We ran HSE06 on an O vacancy with added NH near the interface of orthorhombic HfO2(100) on amorphous SiO2 (0.7 Å into the orthorhombic HfO2 from interface 1) (remark: one site in one model; a lower state of another sort isn't counted; the passivant doesn't stay bonded at the defect; its depth differs with its charge; not checked against measurements) and found that its binding energy (positive if bound) relative to a free NH radical (charge +2 before and after) is 2.06 eV.